Simulation summary

Q: What does DFT (PBEsol) give for Sn4Pt3 (C2/m)?
A: The E_f is -0.5 eV atom⁻¹.